Simulation summary

With r²SCAN, we obtain for CaCuP (P6_3/mmc) an average Bader charge of Ca of 1.43 e, an average Bader charge of Cu of -0.08 e and an average Bader charge of P of -1.35 e. Calculations on Ca2CuGa7 (P4mm) with r²SCAN yield an average Bader charge of Ca of 1.39 e, an average Bader charge of Cu of -0.57 e and an average Bader charge of Ga of -0.32 e. Calculations on AuInGa (F-43m) with r²SCAN yield an average Bader charge of Au of -1.09 e, an average Bader charge of In of 0.70 e and an average Bader charge of Ga of 0.40 e. With r2SCAN+rVV10, we obtain for Al2SnTe (I-42d) an average Bader charge of Al of 1.62 e, an average Bader charge of Sn of -1.79 e and an average Bader charge of Te of -1.44 e. With r2SCAN+U, we obtain for MgV2O4 (Pbcm) an average Bader charge of Mg of 1.77 e, an average Bader charge of V of 1.91 e and an average Bader charge of O of -1.40 e. Calculations on SrPtBi (I4_1md) with r2SCAN+rVV10 yield an average Bader charge of Sr of 1.44 e, an average Bader charge of Pt of -1.17 e and an average Bader charge of Bi of -0.28 e. With r²SCAN, we obtain for SmTl (P4/mmm) an average Bader charge of Sm of 1.25 e and an average Bader charge of Tl of -1.25 e. Calculations on MgGaSi (Pnma) with r²SCAN yield an average Bader charge of Mg of 1.58 e, an average Bader charge of Ga of -0.22 e and an average Bader charge of Si of -1.36 e.